Simulation summary

Zr2Ti4GeAs2 in Amm2, +3% biaxial strain in the (001) plane / r²SCAN (remark: doubtful: the average over energy may be far from the value at the Fermi level itself, and can even change the other way) / density of states within about 0.2 eV of the Fermi level 0.402 states/eV per atom
TiWCSi in R3m, on the lattice of ZrWCSi / r²SCAN / density of states within about 0.2 eV of the Fermi level 0.496 states/eV per atom / mean Fermi velocity 3.489 10⁵ m/s
Co2Pt2Cu3 in C2/m / PET-OMat-S (machine-learned potential) / volume 13 Å³/atom
kesterite Cu2ZnSnSe4 / HSE06 / formation energy -0.5 eV/atom; vs measured: formation enthalpy = -391.91 kJ/mol, or -0.50773 eV/atom (298 K, calorimetry from elements)